## YNi2CuGa4 in R-3m
r2SCAN meta-GGA results
imaginary dielectric function ε2 (interband only) at 0.5 eV: 77
imaginary dielectric function ε2 (interband only) at 0.75 eV: 50
imaginary dielectric function ε2 (interband only) at 1 eV: 25
imaginary dielectric function ε2 (interband only) at 1.25 eV: 17
imaginary dielectric function ε2 (interband only) at 1.5 eV: 13
imaginary dielectric function ε2 (interband only) at 2 eV: 11

## CaLaBi6 in P4/mmm
r²SCAN+rVV10 results
ratio of absorption cross-section to particle volume for a small sphere suspended in water at wavelengths of 400 to 700 nm: 13 μm²/μm³
ratio of absorption cross-section to particle volume for a small sphere suspended in water at wavelengths of 700 to 1350 nm: 3.3 μm²/μm³

## Ac₂RhSi₃ in #69
r2SCAN meta-GGA results
average Bader volume per Ac atom: 25.2 Å3
average Bader volume per Rh atom: 24.6 Å3
average Bader volume per Si atom: 22.0 Å3

## AgSnSeF in #129
r2SCAN meta-GGA results
average Ag Bader charge: 0.26 e
average Sn Bader charge: 1.36 e
average Se Bader charge: -0.80 e
average F Bader charge: -0.83 e